## Li₂Ba₆Cd₂S₉ (#156)
DFT-HSE06 results
calculated band gap: 1.65 eV